Simulation summary

Q: What does DFT (LDA) give for rhombohedral InCsS2 in R-3m (remark: doubtful: it includes the strain energy of another functional's geometry)?
A: The formation energy is -1.0 eV per atom.